Simulation summary

[RPBE] Si dangling bond with two Si and one O back bonds near the Si(001)/HfSiO4 interface, 0.6 Å into the Si from interface 2, the lower (001) face of Si against HfSiO4, total charge 0, reaction: Si• + HCl → Si-Cl + H (remark: one path at one site in one model; the released atom ends up bonded, not free; an end point may not be fully relaxed; not checked against measurements): formation energy of the initial state from the neutral dangling bond and gas-phase HCl = 1.44 eV